Within DFT-PBEsol, MnFe₅Sn₂ (#38) is found to have a mean distance from Fe to its 12 nearest neighbours of 2.643 Å.
The (110) surface of ZrNi2Sn (Fm-3m) (11.0 Å film) was studied in SevenNet-l3i5 (machine-learned potential), where its surface energy equals 1.2 J/m2.
Pt₄Sn (#87) was studied in MS0 (remark: doubtful: it includes the strain energy of another functional's geometry), where its energy of formation equals -0.2 eV/atom.
Within DFT-HSE06, Ga5N2PAs2 (R3m) is found to have a computed band gap of 0.0 eV.
Ba substituting for Rb in RbCuC2 (P42/mmc) (1 in 8) was studied in DFT-PBEsol, where its substitution energy equals -0.9 eV.
Within DFT-PBEsol, La₂Au₂Al (#127) is found to have a density of states within about 0.2 eV of the Fermi level of 0.706 states/eV per atom, a shear modulus (Hill average) of 21.96 GPa, a Young's modulus (Hill average) of 60.17 GPa, an elastic constant C11 of 85.13 GPa, an elastic constant C12 of 66.85 GPa and an elastic constant C13 of 73.13 GPa.
FeCoMn₄ (#11) was studied in PBEsol+DMFT, where its largest lasting moment of a d shell in the paramagnet equals 0.930 μB, its largest instantaneous moment of a d shell equals 2.241 μB and its mass enhancement of the quasiparticles equals 1.965.
The (100) surface of In3NSb2 (I-4m2) (8.4 Å film) was studied in DFT-r2SCAN, where its mean distance to the nearest neighbour equals 2.485 Å, its distance between the film's outermost nuclei equals 7.272 Å and its shortest distance between two atoms equals 2.122 Å.
A neutral Sn-on-Ga antisite (5-fold site) in Sr2Rh4Ga3Sn (P-4m2) (30-atom cell, from the pure elements) was studied in PET-OMAD-S (machine-learned potential), where its defect formation energy equals 0.1 eV.
a (010)-oriented ordered In₀.₂Ga₀.₄Al₀.₄Sb surface (#8) (film 6.6 angstroms in thickness) was studied in DFT-HSE06, where its computed band gap equals 0.6 eV.
a (110)-oriented Al₂SiSe surface (#122) (film 10.1 angstroms in thickness) was studied in r²SCAN+D3(BJ), where its electron affinity equals 4.5 eV.
The point defect Hᵢ⁰ in MnV₂ZrO₆ (#146) (simulation box of 40 atoms) was studied in evGW0@r²SCAN (remark: doubtful), where its computed widest gap near the Fermi level equals 1.040 eV and its computed gap between filled and empty levels equals 1.040 eV.
TaTiMoAl8Ni (P3m1) was studied in LAK (remark: doubtful: it includes the strain energy of another functional's geometry), where its energy of formation equals -0.3 eV/atom.
Within DFT-PBEsol, Mg3La3Cu3As5P (P31m) is found to have a volume of 21 Å³/atom.
Within r²SCAN+rVV10, Sb6S4Se2Te3 (Cm) is found to have a mean electron mass of 0.23 m_e.
Within vdW-DF-cx, CrBr₂ (#136) is found to have a net moment of 1.3 μB/atom.